NiAl [Pm-3m], Pd migration by the vacancy mechanism, on Al's site, paired with a vacancy of Al
functional: optB86b-vdW on r2SCAN geometries
remark: not checked against measurements; an upper bound; activation energies built on it missed their lab check
migration barrier (in all three dimensions): 2.12 eV
top of the highest hop in which the guest moves (above the lowest guest-vacancy pair): 1.01 eV

Mo_3 cluster on a 1T-PtSe<sub>2</sub> monolayer, lowest form found, unreacted with the surface
functional: GGA-PBEsol
remark: the same calculation in r2SCAN+rVV10 missed its lab check; rests on an intact structure that is metastable against reacting with the surface; a lower structure may have been missed; the flat form isn't level
energy per atom relative to the bulk metal: 3.08 eV
binding energy per atom against free atoms (positive if bound): 4.04 eV

gas-phase reaction e + TiF<sub>2</sub>(NH<sub>2</sub>) → NH<sub>2</sub>⁺ + TiF<sub>2</sub> + 2e
functional: B2GP-PLYP-D3(BJ)//ωB97X-D3(BJ)
remark: not checked against measurements
thermochemical threshold energy at 0 K: 15.16 eV

the gas-phase protolysis Rh(cod)Cp + HCl → Rh(cod)Cl + CpH, cod: 1,5-cyclooctadiene
functional: transition-state theory with Eckart tunneling on PW6B95-D3(BJ)//ωB97X-D3(BJ)
remark: the same calculation in ωB97M-V missed its lab check on rates
log10 of the rate constant in cm³ molecule⁻¹ s⁻¹ (100 °C, high-pressure limit): -24.8
log10 of the rate constant in cm³ molecule⁻¹ s⁻¹ (200 °C, high-pressure limit): -22.4
log10 of the rate constant in cm³ molecule⁻¹ s⁻¹ (300 °C, high-pressure limit): -20.9
log10 of the rate constant in cm³ molecule⁻¹ s⁻¹ (400 °C, high-pressure limit): -19.8

the gas-phase reaction Al(CH3)3 + Si(OH)(OSiH3)3 → Al(CH3)2(OH) + Si(CH3)(OSiH3)3, second reactant: a molecular model of a lone silanol; surface modeled: silica
functional: ωB97M-V//ωB97X-D3(BJ)
remark: not checked against measurements
reaction enthalpy at 298 K: -41.3 kJ/mol
Gibbs energy of reaction at 100 °C and 1 bar: -35.4 kJ/mol
Gibbs energy of reaction at 200 °C and 1 bar: -34.7 kJ/mol
Gibbs energy of reaction at 300 °C and 1 bar: -34.1 kJ/mol
Gibbs energy of reaction at 400 °C and 1 bar: -33.7 kJ/mol

Al_i in amorphous Ta<sub>50</sub>N<sub>32</sub>O<sub>18</sub>, relaxed from the largest voids, mean over sites
functional: RPBE on r2SCAN geometries
remark: the same calculation in r2SCAN missed its lab check; a learned potential made the glass; the glass settled further at some sites; single hops understate the barrier to diffusion
barrier of the easiest single hop: 0.83 eV
solution energy at the easiest hop's saddle (against bulk Al): 1.15 eV

bare TiN(100), Mo(C6H6)2 adsorbed on a full inhibitor layer of acetic acid (bound by AcOH → C2H3O2* + ½ H2; 5.6 per nm²), less one molecule per cell,, 1.78 nm² cell
functional: transition-state theory on r2SCAN+rVV10
remark: not checked against measurements; a structure isn't fully relaxed; with estimated vibrations
Arrhenius activation energy of molecular desorption (250 °C): 0.97 eV
log10 of the prefactor of molecular desorption in s⁻¹ (250 °C): 16.4
log10 of the rate constant of molecular desorption in s⁻¹ (150 °C): 4.9
log10 of the rate constant of molecular desorption in s⁻¹ (250 °C): 7.1
log10 of the rate constant of molecular desorption in s⁻¹ (350 °C): 8.6

two-atom system of uncharged He and Te in free space, lowest electronic state found, the interaction energy over the bare nuclei's repulsion
functional: scalar-relativistic r2SCAN
remark: not checked against measurements
screening function (2.4 Å apart): 0.000556
screening function (2.6 Å apart): 0.000321
screening function (2.8 Å apart): 0.000183
screening function (3 Å apart): 0.000102

surface-bound CCCC on silicon-terminated tetragonal WSi<sub>2</sub>(112)
functional: rev-vdW-DF2
net Bader charge on the adsorbate: -4.29 e
work function change on adsorption (one adsorbate per 1.24 nm²): -0.01 eV
highest harmonic wavenumber of the adsorbate: 1173 cm-1

(101)[010] symmetric tilt grain boundary in θ-CuAl2
functional: r²SCAN
remark: not checked against measurements; a lower structure of the clean boundary exists
grain boundary energy: 0.232 J/m²
excess volume per area: 0.16 Å

two-atom system of uncharged Ba and Re in free space, lowest electronic state found, relative to the separate atoms
functional: scalar-relativistic PBE0
remark: not checked against measurements; lacks spin-orbit coupling, which matters here
interaction energy (1.2 Å apart): 131.4 eV
interaction energy (1.3 Å apart): 84.49 eV
interaction energy (1.4 Å apart): 54.10 eV
interaction energy (1.5 Å apart): 33.97 eV
interaction energy (1.6 Å apart): 20.91 eV
interaction energy (1.8 Å apart): 7.173 eV

polar orthorhombic ZrO<sub>2</sub> (space group Pca2_1) with compensating V_O on 3.12% of O sites and Y on 12.5% of cation sites, the dopants filling adjacent cation planes normal to the b axis in turn, stress-free, Zr28Y4O62 cell, single domain, axis 1 the long one and 3 along the polarization as counted from fluorite
functional: r2SCAN+rVV10
remark: the polar phase is strongly distorted
clamped-ion elastic constant C33: 420 GPa

the reaction IrF2* + H* → IrF* + HF* on Si-terminated IrSi(011) (axes b < a < c)
functional: harmonic transition-state theory on rev-vdW-DF2
remark: this method missed its lab check on barriers; an earlier saddle may be higher
log10 of the forward rate constant in s⁻¹ (200 °C, per site at unit coverages): 11.8
log10 of the forward rate constant in s⁻¹ (300 °C, per site at unit coverages): 11.9
log10 of the forward rate constant in s⁻¹ (400 °C, per site at unit coverages): 12.0
log10 of the backward rate constant in s⁻¹ (300 °C, per site at unit coverages): 7.9

reaction CH<sub>3</sub>C(O)OOH + GeH<sub>2</sub>F(SiH<sub>3</sub>) → CH<sub>3</sub>COOH + GeHF(OH)(SiH<sub>3</sub>) in aqueous solution, undissociated molecules at 1 mol/L in pure water, no explicit solvent
functional: r2SCAN-D4/SMD//B3LYP-D4
remark: checked against only a few measurements
Gibbs energy of reaction at 25 °C: -369.7 kJ/mol

two-atom system of uncharged P and Tl in free space, lowest electronic state found, classical scattering by the repulsive part of the potential, by centre-of-mass energy
functional: scalar-relativistic MP2
remark: not checked against measurements
momentum-transfer cross section (at 100 eV): 4.21 Å²
momentum-transfer cross section (at 300 eV): 2.63 Å²
momentum-transfer cross section (at 1000 eV): 1.42 Å²

elementary step NH<sub>2</sub>* + * → NH* + H* on Rh(211)
functional: optB88-vdW//rev-vdW-DF2
remark: not checked against measurements
reaction energy (each species adsorbed separately): 0.25 eV

amorphous Al2O3 with 7.2 OH per nm², reaction SiHCl3 → SiHCl2* + Cl*, 1.11 nm² cell, gas at 10 Pa
functional: transition-state theory on r2SCAN+rVV10
remark: this method missed its lab check on sticking probabilities; includes a surface proton's move; one patch of a glass that a learned potential made; other bonds change too; the slab has a lower form; with estimated vibrations
log10 of the prefactor of the reaction from the adsorbed state in s⁻¹ (250 °C): 12.9
log10 of the rate constant of the reaction from the adsorbed state in s⁻¹ (250 °C): 11.2

a free-standing (112) film of 16 cation layers cut from tetragonal (P42/nmc) Hf0.5Zr0.5O2, indexed on a 3.6 × 3.6 × 5.2 Å cell, Hf and Zr in alternate planes, bare
functional: r2SCAN+rVV10
remark: not checked against measurements; it may have no barrier to the lower form; only metastable; the k-mesh can miss a band edge
electron affinity (from the bulk band edge, mean of both faces): 2.44 eV

NiSi [Pnma, #62], point defect Fe<sub>Si</sub>, rich limits set by the pure elements or spontaneous vacancies, ignoring other compounds
functional: PBEsol on r2SCAN geometries
remark: not checked against measurements
solution energy (Ni-rich, Fe from bulk Fe): 0.84 eV
solution energy (Si-rich, Fe from bulk Fe): 2.02 eV

gas-phase reaction Ba(OiPr)2 → Ba(OH)(OiPr) + propene
functional: ωB97M(2)//PBE0-D3(BJ)
remark: not checked against measurements
activation enthalpy at 298 K (one step): 254.9 kJ/mol

bare anatase TiO2(101), ordered monolayer of the thiol C2H6S (R-SH → RS* + H*, R = ethyl, H* on a surface anion), 3.45 molecules per nm², 2 per cell
functional: rev-vdW-DF2
remark: protons moved, so the layer isn't quite the equation's product
mean number of bonds to the surface: 1 per molecule
mean bond length from the molecule's S to the surface's Ti: 2.79 Å

otherwise H-covered Si(001) with a (2×1) reconstruction, reaction SiH3* + H* → SiH2* + H2(g) (elimination from an adsorbed fragment; the group's H leaves with the other site's H) at the two atoms of one dimer (Si-SiH3 and Si-H), 2.36 nm² cell
functional: rev-vdW-DF2//r2SCAN+rVV10
remark: not checked against measurements
activation barrier: 2.60 eV
overall barrier (largest rise from any state to a later one, desorption included): 2.64 eV

Cu<sub>2</sub>ScAl [Fm-3m, #225]
functional: GGA-PBEsol
remark: not checked against measurements
product ρλ of resistivity and mean free path (constant mean free path): 12.1 ×10⁻¹⁶ Ω m²

organosilicate glass (SiCOH) with two methyl groups to three Si (modelled as Si27C18O45H54), one CO molecule
functional: transition-state theory on PBE0-D3(BJ) on r2SCAN+rVV10 geometries
remark: not checked against measurements; the glass is a bond-switching model; uncertain by an order of magnitude or more; a real film may be far more permeable; in some cells a lower path may be missing, or the top is approximate, as no saddle converged, or one of the path's saddles is unconfirmed, so the barrier may be too low
log10 of the permeability in mol/(m s Pa) (dilute gas, 25 °C, median over 5 cells): -18.0
log10 of the permeability in mol/(m s Pa) (dilute gas, 200 °C, median over 5 cells): -16.8
log10 of the permeability in mol/(m s Pa) (dilute gas, 400 °C, median over 5 cells): -16.1

elementary step CHNH<sub>2</sub>* + * → CHNH* + H* on Ru(0001)
functional: harmonic transition-state theory on rev-vdW-DF2
remark: this method missed its lab check on barriers
log10 of the forward rate constant in s⁻¹ (200 °C): 4.1
log10 of the forward rate constant in s⁻¹ (300 °C): 5.7
log10 of the forward rate constant in s⁻¹ (400 °C): 6.9
log10 of the backward rate constant in s⁻¹ (300 °C, per site at unit coverages): 0.4

gas-phase dissociative ionization e⁻ + Ta(NtBu)H → TaH + NtBu⁺ (rearranged) + 2 e⁻
functional: PBE0-D3(BJ)//ωB97X-D3(BJ)
remark: not checked against measurements; a ground state's spin is unsure; lacks the spin-orbit correction
thermochemical threshold energy at 0 K: 12.15 eV

magnesium-doped tetragonal ZrO<sub>2</sub> (space group P42/nmc) with Mg on 9.38% of its cation sites and compensating vacancies on 4.69% of its O sites, stress-free, one quasi-random Zr29Mg3O61 cell
functional: HSE
remark: not checked against measurements; the tetragonal cell is distorted, and is tetragonal only on average
mean optical permittivity: 4.53

amorphous InGaZnO<sub>4</sub> (a-InGaZnO<sub>4</sub>), Ga atom (neighbours O at 1.87, 1.88, 1.90 and 1.95 Å; nearest metal In at 3.01 Å; 2.47 Å from the defect) at interstitial H (charge +1; as a hydroxyl; nearest metals Ga at 2.5 Å, In at 2.6 Å, In at 2.8 Å, Zn at 2.8 Å and Ga at 2.8 Å)
functional: LAK ΔSCF on r2SCAN geometries
remark: not checked against measurements; a learned potential made the glass; without the cell's charged background, about 0.2 eV higher per unit of positive charge
core-level Ga 2p binding-energy shift (relative to its element's mean in the defect-free film): 0.66 eV

L12 Al3Lu [Pm-3m], r2SCAN structure
functional: LAK + Boltzmann transport with a constant relaxation time
remark: the same calculation in r2SCAN missed its lab check on Hall coefficients for a constant mean free path
ordinary weak-field Hall coefficient at 295 K (negative if electron-like): -2.57 ×10⁻¹⁰ m³/C

wurtzite-type Al<sub>0.75</sub>Sc<sub>0.25</sub>N with boron substituted on 2.08% of the cation sites, stress-free, one quasi-random Al35Sc12BN48 cell
functional: DFT-LDA
remark: not checked against measurements
lattice constant a: 3.194 Å
lattice constant c: 4.917 Å

Al<sub>0.25</sub>Ga<sub>0.75</sub>N(10-10) clean surface, reaction NH3(g) → NH2* + H* (dissociative adsorption; NH2 goes to the Ga atom and H to the N atom) at two bonded surface atoms (bare Ga and bare N), 1.29 nm² cell
functional: transition-state theory on RPBE//r2SCAN+rVV10
remark: r2SCAN+rVV10 missed its lab check on barriers; one random arrangement of the alloy; the adsorbed state is at another site
log10 of the rate constant of crossing the barrier in s⁻¹ (from the adsorbed state, 700 °C): 7.9
log10 of the rate constant of crossing the barrier in s⁻¹ (from the adsorbed state, 900 °C): 8.9
log10 of the rate constant of crossing the barrier in s⁻¹ (from the adsorbed state, 1100 °C): 9.5

amorphous oxide with a metal composition of In:Ga:Zn = 2:2:1, O atom (bonded to 1 In and 2 Ga at 1.84 to 2.18 Å), defect-free, quenched sample 8
functional: LAK on r2SCAN geometries
remark: such values missed their lab check; a learned potential made the glass
quadrupole coupling C_Q of ¹⁷O: 4.95 MHz